Computed values

Compound, Case, Method, Remark, "Binding energy of occupied level 43, counted from the highest, with levels of like energy grouped [eV]", "Binding energy of occupied level 44, counted from the highest, with levels of like energy grouped [eV]", "Binding energy of occupied level 45, counted from the highest, with levels of like energy grouped [eV]", "Binding energy of occupied level 46, counted from the highest, with levels of like energy grouped [eV]", "Binding energy of occupied level 47, counted from the highest, with levels of like energy grouped [eV]", "Binding energy of occupied level 48, counted from the highest, with levels of like energy grouped [eV]"
gaseous CoF(iPr-amd), "name: (N,N'-diisopropylacetamidinato)fluorocobalt", G0W0@ωB97X-D3(BJ)//ωB97X-D3(BJ), not checked against measurements, 17.0, 17.7, 19.0, 20.4, 22.5, 23.8